Computed values

| compound | symmetry | functional | remark | heat of formation [eV atom⁻¹] |
|---|---|---|---|---|
| Y8C2BiSb3 | Amm2 | MACE-MPA-0 (machine-learned potential) | - | -0.80 |
| trigonal Ga6N3PAs2 | P31m, trigonal | PET-OMAD-S (machine-learned potential) | - | -0.15 |
| orthorhombic MoWTe4 | Cmm2, orthorhombic | MS1 | doubtful: it includes the strain energy of another functional's geometry | -0.17 |
| Ti2SnN | P63/mmc | PET-OMAD-S (machine-learned potential) | - | -1.26 |